compound & space group & system & method & remark & result \\
\hline
cubic C & No. 227 & Ca interstitial migration, diamond-cubic, 2+ charge state, unpaired electrons: 2 & HSE06 & In r2SCAN a form with the displaced host atom further from the guest, or the host further rearranged, lies up to 0.6 eV below the lowest compact form; If the spin changes on the way, to 0 unpaired electrons, the barrier in r2SCAN could be as low as 2.29 eV, or lower if opposite spins part; If the spin changes on the way, to 0 unpaired electrons, the barrier in HSE06 could be as low as 2.50 eV, or lower if opposite spins part & energy barrier for three-dimensional migration 2.71 eV \\
monoclinic Al$_2$O$_3$ & No. 12 & Mg interstitial migration, θ-phase, 2+ charge state & r2SCAN & - & [0 1 0] migration barrier 0.50 eV; upper limit of the migration energy within the (2 0 $\bar{1}$) plane 0.93 eV; upper bound on the 3D migration barrier 1.48 eV \\